{"formula": "ordered Hf₀.₅Zr₀.₅O₂", "sg": "#7", "case": "yttrium-on-hafnium substitution adjacent to a titanium-on-hafnium substitution, polar orthorhombic phase, Hf and Zr in alternate (001) planes, charge -1, atom: Y with 7 O at 2.15 to 2.36 Å, part of the defect", "xc": "r²SCAN ΔSCF", "remark": "such values missed their lab check, which had only other elements", "Y 3d core-level binding energy shift relative to substitutional Y on the Hf site in charge state -1 [eV]": 0.12, "initial-state Y 3d binding-energy shift with respect to the Y_Hf defect with charge -1 [eV]": 0.14, "final-state contribution to the Y 3d core-level shift relative to Y on the Hf site in charge state -1 [eV]": -0.02}
{"formula": "A-lanthanum sesquioxide", "case": "vacant lanthanum site adjacent to an yttrium-on-lanthanum substitution, charge -3, atom: Y with 5 O at 2.19 to 2.50 Å, part of the defect", "xc": "HSE06 ΔSCF on r²SCAN geometries", "remark": "such values missed their lab check, which had only other elements", "Y 3d core-level binding energy shift relative to substitutional Y on the La site in charge state 0 [eV]": -0.53}